Calculated properties

At the HSE06 level, Ge4O9Zn [C2] (remark: doubtful) shows a hole mass (harmonic mean over directions) of 3.591 m_e.
According to PET-OMat-S (machine-learned potential), ScAlGe [P-62m] (remark: without LO-TO splitting) has a highest zone-center phonon frequency of 288 cm⁻¹.
At the PBEsol level, Pb4HgS5 [R-3m] shows a formation energy of -0.46 eV per atom.
At the PBEsol level, As2In5PSb2 [C2/m] shows a lattice constant a of 13.56 Å, a lattice constant b of 3.990 Å, a lattice constant c of 10.42 Å, a density of 6.895 g/cm³, a mean distance to the nearest neighbour of 2.806 Å and a β of the conventional cell of 121.5 °.